Simulation summary

- reaction N(CH3)2* + N2H4* → HN(CH3)2* + NH2NH* on Mo/N-terminated β-Mo2N(001): harmonic transition-state theory on optB88-vdW//rev-vdW-DF2 (remark: the same calculation in rev-vdW-DF2 missed its lab check on barriers) lg(k<sub>rev</sub>/s⁻¹) at 300 °C, site-normalised, unit coverages 7.8
- surface reaction Si<sub>3</sub>H<sub>8</sub>_ads → SiH<sub>3</sub>SiH<sub>2</sub>_ads + SiH<sub>3</sub>_ads on Mo<sub>5</sub>Si<sub>3</sub>(110), Si termination: harmonic transition-state theory on r²SCAN+rVV10//rev-vdW-DF2 (remark: the same calculation in rev-vdW-DF2 missed its lab check on barriers; it probably has a faster way to split; only an estimate, as no saddle converged; a reactant or product has no intact minimum) lg(k<sub>rev</sub>/s⁻¹) at 300 °C, site-normalised, unit coverages -4.6
- reaction of adsorbed hfac with adsorbed NH<sub>3</sub> to give adsorbed Hhfac and adsorbed NH<sub>2</sub> on Ir(211), Hhfac: hexafluoroacetylacetone (enol), hfac: hexafluoroacetylacetonate: harmonic transition-state theory on rev-vdW-DF2 (remark: this method missed its lab check on barriers) lg(k<sub>rev</sub>/s⁻¹) at 300 °C, site-normalised, unit coverages 2.1
- surface step CCN* ⟶ CN* + C* on the silicon-terminated (112) facet of tetragonal WSi<sub>2</sub>: harmonic transition-state theory on rev-vdW-DF2 (remark: this method missed its lab check on barriers; the surface itself rearranges) lg(k<sub>rev</sub>/s⁻¹) at 300 °C, site-normalised, unit coverages 4.9
- CCHCHCHCCHCHC(a) → CHCHCHC(a) + CCHCHC(a) on oxygen-precovered rhodium (111) at 6.0 O nm⁻², 1.01 nm² cell: harmonic transition-state theory on optB88-vdW//rev-vdW-DF2 (remark: the same calculation in rev-vdW-DF2 missed its lab check on clean surfaces' barriers; the layer rearranges into a higher form than its reference, and a lower one may exist; may be too fast, as any rise to the separated fragments isn't counted) lg(k<sub>rev</sub>/s⁻¹) at 300 °C, site-normalised, unit coverages 6.1
- SiI<sub>2</sub>OCH<sub>3</sub>_ads → SiIOCH<sub>3</sub>_ads + I_ads on silicon-terminated NbSi<sub>2</sub>(10-12): harmonic transition-state theory on r²SCAN+rVV10//rev-vdW-DF2 (remark: the same calculation in rev-vdW-DF2 missed its lab check on barriers; the surface itself rearranges) lg(k<sub>rev</sub>/s⁻¹) at 300 °C, site-normalised, unit coverages 7.7
- the reaction CCHCHCHCCC* → CCHCHCHC* + C2* on Al/Co-terminated CoAl(110): harmonic transition-state theory on rev-vdW-DF2 (remark: this method missed its lab check on barriers; the program warned about an electronic state) lg(k<sub>rev</sub>/s⁻¹) at 300 °C, site-normalised, unit coverages 3.5
- CH<sub>3</sub>N(CH<sub>3</sub>)CH<sub>2</sub>C(CH<sub>3</sub>)(O)O(a) → CH<sub>3</sub>N(CH<sub>3</sub>)CH<sub>2</sub>C(CH<sub>3</sub>)O(a) + O(a) on the Cu(111) facet: harmonic transition-state theory on rev-vdW-DF2 (remark: this method missed its lab check on barriers; a lower minimum than the products' lies just after the saddle) lg(k<sub>rev</sub>/s⁻¹) at 300 °C, site-normalised, unit coverages 12.3
- the reaction AlH(CH3)2I* → AlH(CH3)2* + I* on Al-terminated γ-TiAl(110): harmonic transition-state theory on r²SCAN+rVV10//rev-vdW-DF2 (remark: the same calculation in rev-vdW-DF2 missed its lab check on barriers; only an estimate, as no saddle converged; the slab's lower magnetic state isn't used) lg(k<sub>rev</sub>/s⁻¹) at 300 °C, site-normalised, unit coverages 9.5
- the reaction H2* + F* → HF* + H* on Al-terminated RuAl(100): harmonic transition-state theory on optB88-vdW//rev-vdW-DF2 (remark: the same calculation in rev-vdW-DF2 missed its lab check on barriers; a lower minimum than the products' lies just after the saddle) lg(k<sub>rev</sub>/s⁻¹) at 300 °C, site-normalised, unit coverages 13.1
- reaction star-C4* → CCC* + C* on Al/Sc-terminated Al3Sc(111), star-C4: three bare carbon atoms around a fourth: harmonic transition-state theory on optB88-vdW//rev-vdW-DF2 (remark: the same calculation in rev-vdW-DF2 missed its lab check on barriers; an adsorbed atom has sunk below the surface) lg(k<sub>rev</sub>/s⁻¹) at 300 °C, site-normalised, unit coverages -8.1
- Langmuir–Hinshelwood step SiF(a) + H(a) → HF(a) + Si(a) on the Ni-terminated (100) face of delta-phase Ni<sub>2</sub>Si (cell edges ordered b < a < c): harmonic transition-state theory on r²SCAN+rVV10//rev-vdW-DF2 (remark: the same calculation in rev-vdW-DF2 missed its lab check on barriers; the surface itself rearranges) lg(k<sub>rev</sub>/s⁻¹) at 300 °C, site-normalised, unit coverages 8.7